First-principles data

With HSEsol, we obtain for a Cu dopant on an Ag site in Ru2NiAg (No. 65) (1 out of 9) a density of states within about 0.4 eV of the Fermi energy of 0.778 states/eV per atom.
Calculations on a neutral Sr vacancy defect in SrPt3Ga2 (No. 191) (36-atom simulation cell) with PBEsol yield a density of states within about 0.4 eV of the Fermi energy of 0.316 states/eV per atom.
Calculations on a neutral La vacancy defect in LaPdGeP (No. 129) (32-atom simulation cell) with HSEsol yield a density of states within about 0.4 eV of the Fermi energy of 0.398 states/eV per atom.
Calculations on Zr2Zn3Al3 (No. 47) with HISS yield a density of states within about 0.4 eV of the Fermi energy of 0.233 states/eV per atom.
Calculations on Hf4Zr2C3O2 (No. 5) with HSE06 yield a density of states within about 0.4 eV of the Fermi energy of 0.229 states/eV per atom and an energy of mixing ΔE_mix (reference states: Zr6C3O2 and Hf6C3O2, both in space group C2/m) of -3.429 meV per atom.
Calculations on neutral Pd on the Rh site in Ca4RhPd3 (No. 123) (32-atom simulation cell) with HSEsol yield a density of states within about 0.4 eV of the Fermi energy of 0.316 states/eV per atom.
With LDA, we obtain for a neutral Pt vacancy defect (site 6 of 7) in Pt13Ni3 (No. 38) (32-atom simulation cell) a density of states within about 0.4 eV of the Fermi energy of 1.563 states/eV per atom, a spin polarization near the Fermi level of -18.78 %, a net spin magnetization integrated over the cell of 9.188 Bohr magnetons and a largest local spin magnetic moment μ_spin of 0.813 Bohr magnetons.
Calculations on a neutral Zr vacancy defect (next to 2 O) in Zr6CO (No. 155) (32-atom simulation cell) with PBEsol yield a density of states within about 0.4 eV of the Fermi energy of 0.871 states/eV per atom.
Calculations on neutral C in an interstitial position in WMo8 (No. 139) (27-atom simulation cell) with HSE06 yield a density of states within about 0.4 eV of the Fermi energy of 0.492 states/eV per atom.
Calculations on neutral F in an interstitial position in TaSn2Pt2Se10 (No. 164) (45-atom simulation cell) with r2SCAN yield a density of states within about 0.4 eV of the Fermi energy of 0.143 states/eV per atom.
Calculations on a neutral Fe interstitial in YFe2O4 (No. 12) (28-atom simulation cell) with PBEsol (remark: doubtful: the moment doesn't fit the electron count, so bands are partly filled on this k-mesh) yield a density of states within about 0.4 eV of the Fermi energy of 0.389 states/eV per atom, a spin polarization near the Fermi level of 6.71 %, a net spin magnetization integrated over the cell of 2.421 Bohr magnetons and a largest local spin magnetic moment μ_spin of 3.457 Bohr magnetons.
As measured, Fe3Pt (Pm-3m) has an ordered moment of 2.7 μB (ordered fcc, for Fe). With r2SCAN, we obtain for L12 Fe3Pt a density of states within about 0.4 eV of the Fermi energy of 0.834 states/eV per atom, a spin polarization near the Fermi level of -72.25 % and a largest local spin magnetic moment μ_spin of 2.967 Bohr magnetons.
Calculations on Ga7Al7O13F (No. 146) with LDA yield a density of states within about 0.4 eV of the Fermi energy of 0.101 states/eV per atom.
With OFR2, we obtain for Au10ZnAgSb2 (No. 139) a density of states within about 0.4 eV of the Fermi energy of 0.396 states/eV per atom.
With r2SCAN+SOC, we obtain for neutral Ge on the W site (next to 3 Ge and 7 Si) in VW4Ge2Si8 (No. 42) (45-atom simulation cell) a density of states within about 0.4 eV of the Fermi energy of 0.193 states/eV per atom.
With HISS, we obtain for Se substituting for Te in La2BiTe (R-3m) (1 in 7) a density of states within about 0.4 eV of the Fermi energy of 0.364 states/eV per atom.
Calculations on a neutral Ru vacancy defect (next to 6 Ru, 6 Sc and 2 Ti) in Sc5TiRu6 (No. 65) (36-atom simulation cell) with HISS yield a density of states within about 0.4 eV of the Fermi energy of 0.449 states/eV per atom.
Calculations on a W dopant on a vanadium site (site 1 of 2) in Ta2NbV2N5 (No. 156) (1 out of 8) with HSE06 yield a density of states within about 0.4 eV of the Fermi energy of 0.077 states/eV per atom.
Calculations on a neutral Al vacancy (next to 6 Al and 8 Ni) in PtNi5Al6 (Pmmm) (24-atom cell) with r2SCAN+rVV10 yield a density of states within about 0.4 eV of the Fermi energy of 0.488 states/eV per atom.
With rSCAN, we obtain for a neutral B interstitial in CoAl3 (Cmcm) (24-atom cell) a density of states within about 0.4 eV of the Fermi energy of 0.325 states/eV per atom.
Calculations on Mn7PdN2 (No. 123) with AM05 (remark: doubtful) yield a density of states within about 0.4 eV of the Fermi energy of 0.993 states/eV per atom, a spin polarization near the Fermi level of -18.54 % and a largest local spin magnetic moment μ_spin of 3.134 Bohr magnetons.
Calculations on neutral C in an interstitial position in BaPdCuSb2 (No. 129) (30-atom simulation cell) with N12 yield a density of states within about 0.4 eV of the Fermi energy of 0.414 states/eV per atom.
With r2SCAN, we obtain for a Cd dopant on a Zn site (4-fold site) in LaZn3In (No. 12) (1 out of 18) a density of states within about 0.4 eV of the Fermi energy of 0.428 states/eV per atom.
Calculations on a Mo dopant on a Cr site in CrRu3 (No. 187) (1 out of 9) with r2SCAN yield a density of states within about 0.4 eV of the Fermi energy of 0.999 states/eV per atom.